Calculated properties

Calculations on tetragonal MgYScNi<sub>2</sub> (I-4m2) with HISS yield a calculated band gap of 0.00 eV.
With PET-OMat-S (machine-learned potential), we obtain for trigonal TiNbGaC (P-3m1) (remark: without LO-TO splitting) a maximum zone-center phonon frequency (no LO-TO splitting) of 639 cm⁻¹.
With PET-MAD-S 1.6 (machine-learned potential), we obtain for orthorhombic Pb<sub>3</sub>SeTe<sub>2</sub> (Immm) a lowest q = 0 optical phonon frequency ν<sub>opt</sub> (minus sign if imaginary) of -47.35 cm⁻¹.
With HISS, we obtain for MnAu2Ga (Fm-3m) a calculated band gap of 0.00 eV.
Calculations on monoclinic Ga<sub>3</sub>AlNAs<sub>3</sub> (Pm) (+1% biaxial strain in the (001) plane, other dimensions held) with MACE-MPA-0+D3(BJ) (machine-learned potential) yield a lowest q = 0 optical phonon frequency ν<sub>opt</sub> (minus sign if imaginary) of 66.30 cm⁻¹.
With PBEsol, we obtain for monoclinic Hf<sub>5</sub>ZrC (Cm) an enthalpy of formation of -0.25 eV atom⁻¹.
With PBEsol, we obtain for NaC2O2 (C2/m) a lowest q = 0 optical phonon frequency ν<sub>opt</sub> (minus sign if imaginary) of 88.08 cm⁻¹, a mean clamped-ion dielectric constant of 2.655 and a long-wavelength refractive index n<sub>∞</sub> averaged over polarisation directions of 1.629.
Calculations on monoclinic Ca<sub>2</sub>MgN<sub>2</sub> (C2/m) with PBEsol yield a cell volume per atom of 17.0 Å³ per atom.
With PET-OMat-S (machine-learned potential), we obtain for hexagonal YScPt<sub>4</sub>Al<sub>2</sub> (P-6m2) (remark: without LO-TO splitting) a maximum zone-center phonon frequency (no LO-TO splitting) of 305 cm⁻¹.
With LDA, we obtain for rhombohedral Ti<sub>2</sub>CoAl<sub>3</sub> (R-3m) (at 8 GPa) a cell volume per atom of 13.4 Å³ per atom.
With r²SCAN, we obtain for Fr2MoOCl5 (I4mm) a lowest q = 0 optical phonon frequency ν<sub>opt</sub> (minus sign if imaginary) of 24.70 cm⁻¹.
With PBEsol+SOC, we obtain for LaTi2Ga2 (I4/mmm) a net magnetization of 0.35 μB per atom.
Calculations on L12 Fe3Pt (Pm-3m) (-1.2% biaxial strain in the (110) plane) with PBEsol+DMFT yield a largest long-lived d-shell local moment in the paramagnetic state of 2.291 μ_B and a maximum equal-time d-shell moment of 2.653 μ_B.
Calculations on fergusonite LuNbO<sub>4</sub> (C2/c) with r²SCAN yield a calculated band gap of 4.09 eV.
With PBEsol, we obtain for tetragonal Ta<sub>2</sub>MoSi<sub>2</sub> (P4/mbm) an enthalpy of formation of -0.54 eV atom⁻¹.
With PBEsol, we obtain for cubic Fe<sub>3</sub>Zn (Pm-3m) a C<sub>12</sub> of 132.1 GPa, a C<sub>44</sub> of 131.8 GPa, a largest local magnetic moment (spin contribution) of 2.282 μ_B and an isotropic Poisson ratio (VRH) of 0.321.